Calculated properties

[r²SCAN] amorphous ternary oxide containing indium and zinc in a mole ratio of 2 to 1, Zn atom (neighbours O at 1.89, 1.96 and 1.97 Å; H at 1.73 Å; nearest metal In at 2.98 Å; 1.73 Å from the defect) at interstitial H (charge -1; as H on metal; nearest metals Zn at 1.7 Å, In at 2.1 Å, In at 2.2 Å, In at 3.0 Å and In at 3.0 Å) (remark: such values missed their lab check; a learned potential made the glass; usually not the lowest form at this charge): ⁶⁷Zn quadrupolar coupling constant C_Q = 20.8 MHz, EFG asymmetry parameter η = 0.49
[r²SCAN] amorphous ternary oxide containing gallium and zinc in a mole ratio of 2 to 1, O atom (bonded to 3 Ga and 1 Zn at 1.85 to 2.34 Å), non-defective cell, melt-quench realization 5 (remark: such values missed their lab check; a learned potential made the glass): ¹⁷O C_Q = 3.28 MHz, EFG asymmetry parameter η = 0.66